compound, system, functional, remark, activation barrier from the adsorbed reactant [eV]
decomposition of surface-bound N2O to surface-bound NO and N on Mo(110) with 2.9 coadsorbed (CH3)3CN per nm², simulation cell of 1.75 nm² in the surface plane, r2SCAN+rVV10//rev-vdW-DF2, the same calculation in rev-vdW-DF2 missed its lab check on clean surfaces' barriers; an adsorbed state may be short-lived; it may split as it lands, 0.04
loss of one H from BH2OC(CF3)(CHC(CF3)(O))* to form BHOC(CF3)(CHC(CF3)(O))* and H* on rhodium (100), -, optB88-vdW//rev-vdW-DF2, "the same calculation in rev-vdW-DF2 missed its lab check; a lower, chelated state may have been missed", 0.01